Y<sub>3</sub>Zn (space group No. 123), Cd on the Zn site, site fraction 1/8 / optPBE-vdW (remark: doubtful: it includes the strain energy of another functional's geometry) / substitution energy E<sub>sub</sub> 0.17 eV
Mg<sub>2</sub>Sc<sub>6</sub>C (space group No. 225), N on the C site, site fraction 1/4 / rev-vdW-DF2 (remark: doubtful: it includes the strain energy of another functional's geometry) / substitution energy E<sub>sub</sub> -2.39 eV
MnIr<sub>2</sub>Ni<sub>6</sub>(001) surface (space group No. 2), 16.2-Å-thick slab / r2SCAN (remark: not the ground state) / surface energy per unit area 2.47 J m⁻²
W<sub>2</sub>Mo<sub>13</sub> (space group No. 2), neutral Mo vacancy (site 6 of 7), Mo-rich limit, 30-atom supercell / r2SCAN+SOC (remark: doubtful: it includes the strain energy of another functional's geometry) / formation energy 3.26 eV
Pd3ZnIn2 (space group P4/mmm), (101) surface, 12.0 Å film / mTASK / workfunction 3.77 eV
delta-Pd<sub>2</sub>Al<sub>3</sub>, Ni on the Al site (11-fold site), site fraction 1/27 / optB86b-vdW / mean density of states in a window of roughly ±0.4 eV centred on E<sub>F</sub> 0.300 states/eV per atom
Sr<sub>4</sub>O<sub>3</sub>F<sub>2</sub>(010) surface (space group No. 12), 3.6-Å-thick slab / r2SCAN / surface energy per unit area 0.86 J m⁻²
Ag2CdSiSeTe3 (space group Cm) / r2SCAN / electron effective mass m* 0.10 m0